Computed values

## baddeleyite-type HfO2, complex of Ba at the Hf position and Ba at the Hf position (Ba_Hf–Ba_Hf), charge -1, spin 1/2, about C1 symmetry, nucleus: O with 1 O at 2.01 Å and 3 Hf at 2.07 to 2.28 Å, 2.01 Å from the atom with the most spin
r²SCAN on HSE06 geometries results
remark: this charge is never the stable one
¹⁷O NQCC: -6.16 MHz
Voronoi atomic spin population ρ: 0.426 electrons